Simulation summary

We ran HSE on gallium-site tantalum (TaGa) in chalcopyrite silver gallium sulfide [#122] (on 1 of 10 sublattice sites) and found that its calculated largest gap near EF is 2.049 eV and its calculated HOMO-LUMO gap is 0.205 eV. In the lab, undoped AgGaS2 (I-42d) shows a band gap of 2.64 eV (300 K, direct, absorption). When Hf₃PtS₄Se₄ [#8] is calculated with evGW0@r2SCAN, the calculated largest gap near EF is 1.396 eV and the calculated HOMO-LUMO gap is 1.396 eV. We ran HSE on a neutral gallium vacancy (VGa) (site 4 of 5) in Ga₅AlAs₅Sb [#6] (supercell of 24 atoms) and found that its calculated largest gap near EF is 0.325 eV and its calculated HOMO-LUMO gap is 0.000 eV. When ordered InP₀.₅As₀.₅ [#25] is calculated with N12-SX, the calculated largest gap near EF is 0.952 eV and the calculated HOMO-LUMO gap is 0.952 eV. We ran RS-DDH on Pb substituting for In (site 2 of 2) in KScIn2Br6 [R3] (1 in 6) and found that its calculated largest gap near EF is 2.807 eV, its calculated HOMO-LUMO gap is 1.226 eV, its net μ_spin per cell is 1 μ_B and its maximum site-projected spin moment is 0.745 μ_B. We ran HISS on ordered Cd₀.₅Zn₀.₅Se₀.₅Te₀.₅ [#24] and found that its calculated largest gap near EF is 1.932 eV and its calculated HOMO-LUMO gap is 1.932 eV. When a neutral germanium vacancy (VGe) (site 6 of 6) in Ge₆SSe₃Te₂ [#156] (supercell of 36 atoms) is calculated with GGA-PBEsol, the calculated largest gap near EF is 0.464 eV and the calculated HOMO-LUMO gap is 0.000 eV. We ran GW (G0W0@r2SCAN) on InGa7AsP7 [Pm] (middle pair) and found that its calculated largest gap near EF is 2.040 eV and its calculated HOMO-LUMO gap is 2.040 eV.